DFT results

compound, space group, case, method, remark, result
"α-phase Al2O3(0001) surface after hydroxylation, with an areal density of bridging OH of 15.3 nm⁻²", -, "reaction O-H* + SiH2I2 → O-SiH2I* + HI (first ligand exchange), 1.37 nm² supercell", ωB97M-V//r2SCAN+rVV10, r2SCAN+rVV10 missed its lab check on barriers; the saddle covers only part of the step, energy barrier measured from an intermediate 0.29 eV; ETS relative to separated reactants -0.43 eV; effective energy barrier including the desorption step (largest climb from any state to any later state) 0.71 eV
gas-phase DI process e⁻ + BH3(CO) → 2e⁻ + BH3⁺ + CO, -, -, r2SCAN-D4//ωB97X-D3(BJ), not checked against measurements, thermochemical threshold at 0 K 13.19 eV
InGaZnO4, P2/m, "oxygen–zinc divacancy (V(O)–V(Zn)), Ga and Zn ordered in rows, charge +1, spin 1/2, on the O site with 2 Ga and 2 Zn at a mean 1.99 Å, about C1 symmetry, nucleus: O with 1 Zn at 2.03 Å and 3 In at 2.13 to 2.17 Å, 2.73 Å from the atom with the most spin", hybrid DFT (HSE06), -, oxygen-17 hyperfine interaction tensor eigenvalue closest to zero 7.38 MHz; oxygen-17 hyperfine interaction tensor eigenvalue with the middle absolute value 7.58 MHz; ¹⁷O principal hyperfine coupling constant (largest in magnitude) -28.1 MHz; core spin-polarisation contribution to A_iso(¹⁷O) 10.1 MHz
gaseous SbCl3(OH2), -, name: aquatrichloroantimony, ωB97M-V//ωB97X-D3(BJ), -, contribution of antimony 5p atomic orbitals to the molecular orbital holding the excess electron in the dissociated anion 76 %; contribution of chlorine 3p atomic orbitals to the molecular orbital holding the excess electron in the dissociated anion 21 %; RMS orbital radius r_rms of the additional electron in the fragmented negative ion 1.9 Å
"Ni–Sb pair (neutral atoms, isolated)", -, "lowest state found, E(AB) − E(A) − E(B)", scalar-relativistic PBE0, not checked against measurements, interaction energy ΔE_int at 0.7 Å 659.1 eV; interaction energy ΔE_int at 0.8 Å 403.4 eV; interaction energy ΔE_int at 0.9 Å 253.7 eV; interaction energy ΔE_int at 1 Å 158.7 eV; interaction energy ΔE_int at 1.1 Å 98.27 eV; interaction energy ΔE_int at 1.2 Å 61.22 eV
rutile TiO2, P42/mnm, K on Ti's site, DD-RSH-CAM, -, "d_min(K–O), q = +1 2.28 Å; distance of the K atom from the lattice site, charge +1 1.13 Å; d_min(K–O), q = -1 2.31 Å; distance of the K atom from the lattice site, charge -1 0.59 Å; d_min(K–O), q = -3 2.28 Å; distance of the K atom from the lattice site, charge -3 0.10 Å"
gaseous Nb(NtBu)Cl⁻, -, "quartet, anion of: (tert-butylimido)chloroniobium", PBE0-D3(BJ)//ωB97X-D3(BJ), "the doublet is spin-contaminated, so the true gap may differ much; a ground state's spin is unsure", electronic spin-state splitting E_doublet − E_quartet 0.33 eV
"Sc-substituted polar orthorhombic ZrO2 with Sc on 6.25% of cation sites, having compensating vacancies on 1.56% and uncompensated vacancies on 1.56% of its O sites", -, "unstressed, disorder represented by a single Zr30Sc2O62 quasirandom cell", DFT (LDA), not checked against measurements, "mean static relative permittivity at constant strain 25.1; mean optical dielectric constant 5.70; ε11^S (static, a = long axis) 21.2; static dielectric constant along b at fixed strain 26.4; static relative permittivity εr along the polar c-axis at constant strain 27.8"
pristine m-HfO2(001), -, "ordered monolayer of the carboxylic acid C9H18O2 (R-COOH → RCOO* + H*, R = octyl, H* on a surface anion), molecules packed at 3.79 per nm², 1 to a cell", rev-vdW-DF2, includes a rearrangement of the surface, number of gauche defects in the chains 0 per cell; mean number of adsorbate–substrate bonds 3 per molecule; average O–Hf bond length (molecule–surface) 2.34 Å
the fourth transition state in the aqueous cleavage of the Si-N bond of Si(OH)2F-NHSiH3 (a cluster model of silicon nitride) by F⁻, -, "3 further explicit waters, etchant at 1 mol/L, associative path; at this point: Si-N breaks", B3LYP-D4/C-PCM, -, Si-N bond distance (bond to the leaving group) 2.339 Å; magnitude of the imaginary wavenumber 182 1/cm
wurtzite AlN, P63mc, "As on Al's site, charge -3, spin 1/2, about C1 symmetry, nucleus: Al with 4 N at 1.81 to 1.90 Å, 3.22 Å from the atom with the most spin", PBEsol on HSE06 geometries, this charge is never the stable one, ²⁷Al quadrupolar coupling constant -4.79 MHz; Voronoi spin population of the atom 0.008 electrons
substitutional S at a site 3.9 Å below the Pd(100) surface, -, -, r2SCAN+rVV10 on rescaled rev-vdW-DF2 geometries, the same calculation in rev-vdW-DF2 missed its lab check on pure metals, S_Pd defect formation energy with chemical potentials from gas-phase H2S minus H2 for S and the elemental solid for Pd -0.03 eV
SiMe3F adsorbed on β-Si3N4(0001) with 6.0 NH2 and 6.0 NH per nm², -, associative (non-dissociative) adsorption at 0.67 nm⁻², r2SCAN+rVV10, not checked against measurements, "adsorption energy, defined as E(adsorbate/surface) − E(surface) − E(free adsorbate) -0.43 eV"
"Pca2₁ Hf0.5Zr0.5O2 with 6.25% La on cation sites, compensated by vacancies on 1.56% of O sites", -, "(111)-oriented film at -1% epitaxial strain, biaxial, one Hf15Zr15La2O63 special quasirandom structure, uniform switching through the Pbcm phase, oxygen ions passing through the cation planes", r2SCAN+rVV10, this method missed its lab check; real films switch at far lower fields, "intrinsic switching field from the maximum slope of the energy path, forward 15.8 MV/cm; ideal coercive field from the steepest point of the switching energy profile, backward 15.2 MV/cm"
amorphous In-Ga-Zn oxide (In:Ga:Zn = 1:1:2), -, "O atom (bonded to 3 In and 1 Zn at 2.01 to 2.64 Å), defect-free, quenched sample 5", LAK on r2SCAN geometries, such values missed their lab check; a learned potential made the glass, nuclear quadrupole coupling constant C_Q of ¹⁷O -2.49 MHz
β-Ga2O3 (C2/m) containing Ge_Ga defects at 6.3×10²⁰ cm⁻³ (1.67% of all Ga sites), -, "neutral dopant in a periodic supercell, site coordinated by 4 O, undoped r2SCAN lattice parameters, Cs site symmetry, without SOC", DFT (r2SCAN), "the same calculation in HSE06 missed its lab check; another form is close in energy, and other methods may prefer it", "optical band gap widening of the undoped host with the same number of electrons in the rigid-band model 0.845 eV; m*_opt (undoped host, rigid bands, same electron concentration) 0.390 m₀; unscreened plasma frequency ħω_p (rigid-band model of the undoped host, same electron density) 1.50 eV"
(101)-oriented α-cristobalite SiO2 with a single-silanol surface concentration of 4.9 × 10¹⁴ cm⁻², -, "surface O atom (bonded to Si, and to Hf of the adsorbate; 0.3 Å below the adsorbate-free surface's top heavy atom) beside the adsorbed product of the step O-Hf(NEtMe)3* + H2Se → O-Hf(NEtMe)2(SeH)* + HNEtMe (earlier: Hf(NEtMe)4 binds at O-H and loses NEtMe as HNEtMe), surface coverage 0.61 nm⁻²", r2SCAN+rVV10, the product may have lower forms, length of the O–Si bond 1.60 Å; oxygen–hafnium bond distance to the adsorbate 1.98 Å
wurtzite GaN, P63mc, "B on Ga's site next to a vacancy of Ga, net spin 1 μB at charge -2 and 0 μB at charge -3", DFT (r2SCAN), -, mass-weighted lattice relaxation ΔQ between the -2 and -3 charge states 1.39 amu^½ Å; ΔR_max between charge states -2 and -3 0.10 Å
Si(111) surface whose outermost atoms are each bonded to one terminal H, -, "ordered monolayer of the alkene C14H25F3 (Si-H* + R-CH=CH2 → Si-CH2CH2R*, R = 12,12,12-trifluorododecyl), molecules packed at 3.13 per nm², 2 to a cell", BEEF-vdW on rev-vdW-DF2 geometries, this kind of calculation missed its lab check; such changes were mostly too negative, "surface-dipole contribution to the work function change on coating (vacuum-level step, no band bending) -0.10 eV"
ionizing collision of an electron with a free TeCl(NCO) molecule producing Te(NCO) + Cl⁺ + 2e, -, -, ωB97M-V//ωB97X-D3(BJ), not checked against measurements, thermochemical threshold at 0 K 15.51 eV
"1,3-cyclohexadiene/Rh(211) adsorption system", -, "chd: 1,3-cyclohexadiene", r2SCAN+rVV10//rev-vdW-DF2, the same calculation in rev-vdW-DF2 missed its lab check; the slab's lower magnetic state isn't used, energy of adsorption (negative = exothermic) -3.33 eV; formation energy w.r.t. CH4(g) + H2(g) 4.07 eV
"nitrogen incorporated in place of oxygen in an amorphous oxide of In, Ga and Zn in the atomic ratio 1:4:1", -, "on a threefold O site with Ga neighbors at 1.83, 1.92 and 2.15 Å in the pristine host, Fermi energy at the conduction band edge, with respect to ½N2 and ½O2", HSE06 (relaxed in HSE06), "a learned potential made the glass; not checked against measurements, and a related check on crystals missed; one site in one model", formation energy in charge state 0 4.66 eV; formation energy in charge state -1 3.32 eV
Al7BN8, Cm, "As in an interstitial position, chemically ordered alloy", hybrid DFT (HSE06), -, "d_min(As–N), q = +3 1.81 Å; d_min(As–N), q = +2 1.88 Å; d_min(As–N), q = +1 1.92 Å; d_min(As–B), q = 0 1.90 Å; d_min(As–B), q = -1 1.91 Å; d_min(As–B), q = -2 1.86 Å"
BHCl2/Mo(321), -, -, RPBE//rev-vdW-DF2, "the same calculation in rev-vdW-DF2 missed its lab check on binding energies; some starts fell apart, so it may be short-lived", "ΔG of adsorption at 200 °C and a pressure of 10 Pa, harmonic adsorbate model -0.13 eV; ΔG of adsorption at 300 °C and a pressure of 10 Pa, harmonic adsorbate model 0.13 eV; ΔG of adsorption at 400 °C and a pressure of 10 Pa, harmonic adsorbate model 0.39 eV"
wurtzite Al0.83Sc0.17N with 16.7% Y on the cation sublattice, -, "stress-free, one Al32Sc8Y8N48 SQS, homogeneous ferroelectric reversal along the path through the layered-hexagonal nonpolar reference", DFT-PBEsol, not checked against measurements, ferroelectric switching barrier 109.5 meV per formula unit; end-point energy difference of the switching path (final minus initial) at fixed dopant arrangement -9.9 meV per formula unit
electron-attachment-induced H2O loss from gas-phase Co(CO)(NO)(OH2) giving Co(CO)(NO)⁻, -, -, r2SCAN-D4//ωB97X-D3(BJ), not checked against measurements, thermochemical threshold at 0 K -0.64 eV
gas-phase reaction TiCl3(NSi2H6) → TiCl3 + NSi2H6, -, NSi2H6: disilylamido, a collision-limit estimate on ωB97M-V//PBE0-D3(BJ), "not checked against measurements; unsure, as CCSD(T) disagrees", upper bound on log10(k∞/s⁻¹) at 200 °C -18.3; upper bound on log10(k∞/s⁻¹) at 300 °C -11.7; upper bound on log10(k∞/s⁻¹) at 400 °C -7.1
HBr(a) → Br(a) + H(a) dissociation step on the Si-terminated NbSi2(10-12) facet, -, -, optB88-vdW//rev-vdW-DF2, the same calculation in rev-vdW-DF2 missed its lab check; the saddle is mainly another motion than the bond's breaking, activation barrier relative to the adsorbed reactant 0.11 eV; apparent activation energy relative to the gas-phase reactant -0.18 eV
bare TiSi2 (C54) (001), -, "reaction MoO2Cl2 → MoOCl2* + O* at a full inhibitor layer of ethanol (bound by EtOH → C2H5O* + H*; 5.1 per nm²), 1.57 nm² periodic slab, gas held at 10 Pa", transition-state theory on rev-vdW-DF2//r2SCAN+rVV10, "not checked against measurements; from a constrained structure, not a true saddle; the inhibitors move aside, over an unknown barrier; the product can fall back, so it assumes a further step that takes 1 s; the slab has a lower form; the top may be a constrained point on the way into the layer; with estimated vibrations", "log10 of the net rate per site in s⁻¹ at 250 °C, for this reaction in the absence of competing ones -1.3; log10 of the net rate per site in s⁻¹ at 400 °C, for this reaction in the absence of competing ones -2.9; log10 of the net rate per site in s⁻¹ at 550 °C, for this reaction in the absence of competing ones -4.9"
ionizing collision of an electron with a free AlFI2 molecule producing AlI2 + F⁺ + 2e, -, -, PBE0-D3(BJ)//ωB97X-D3(BJ), not checked against measurements, thermochemical threshold at 0 K 23.60 eV
the gas-phase abstraction InF3 + SiH3 → InF2 + SiH3F, -, -, ωB97M-V//ωB97X-D3(BJ), -, "ΔH_rxn at 298 K -206.1 kJ mol⁻¹; ΔG_rxn (100 °C, 1 bar) -207.5 kJ mol⁻¹; ΔG_rxn (200 °C, 1 bar) -207.8 kJ mol⁻¹; ΔG_rxn (300 °C, 1 bar) -207.9 kJ mol⁻¹; ΔG_rxn (400 °C, 1 bar) -208.0 kJ mol⁻¹"
"transfer of one hydrogen atom from SiH4* to the surface, leaving SiH3*, on Cl-modified CoSi(100) (Co/Si-terminated, 8.5 preadsorbed Cl/nm²)", -, supercell area of 1.17 nm², RPBE//rev-vdW-DF2, the surface itself rearranges; it binds differently on the clean surface; the clean surface's value is doubtful, "transition-state energy relative to that on the clean surface, both referenced to the gas phase 2.16 eV"